gas-phase reaction Zn(C2H5)(dmap) → Zn(dmap) + C2H5, dmap: 1-dimethylamino-2-propoxide by ωB97M(2)//PBE0-D3(BJ) (remark: not checked against measurements) → reaction enthalpy at 298 K 291.5 kJ/mol